{"compound": "hydroxylated m-HfO₂(1̄11) surface with terminal OH, bridging OH and H₂O coverages of 2.3, 2.3 and 2.3 nm⁻²", "system": "surface O atom (bonded to H and 3 Hf; donating an H bond to S; 1.3 Å below the adsorbate-free surface's top heavy atom) beside reacted H2S (split into SH (on Hf) and H (on O)), coverage 0.76 per nm²", "method": "r2SCAN on r2SCAN+rVV10 geometries", "remark": "other products may be lower", "ground-state QTAIM charge of O [e]": -1.36, "final-state Bader charge of O, including the core-hole charge [e]": -0.90}